Computed values

We ran PBEsol on ThSi2-type BaGe₂ and found that its E_f is -0.55 eV/atom.

When tetragonal Cs1 Fe2 Sb2 in I4/mmm is calculated with PET-OMat-S (machine-learned potential) (remark: doubtful: it relaxed to a cell whose proportions differ from the given one's by over 8%), the E_f is -0.03 eV/atom.